DFT results

amorphous InGaZnO4 of low density (5.24 g/cm³), In atom (with a share of the trapped electrons; neighbours O at 2.09, 2.17, 2.23 and 2.46 Å; nearest metal In at 2.96 Å; 2.99 Å from the defect) at interstitial H (charge -1; as a hydroxyl; nearest metals Ga at 2.5 Å, In at 2.6 Å, Zn at 2.8 Å, In at 3.0 Å and In at 3.1 Å)
functional: LAK ΔSCF on r2SCAN geometries
remark: not checked against measurements; a learned potential made the glass; metals trap two of the electrons, and in HSE06 such forms are almost never as stable as charge +1; without the cell's charged background, about 0.2 eV higher per unit of positive charge
In 3d core-level shift (CLS) from the mean In binding energy in the pristine film: -0.13 eV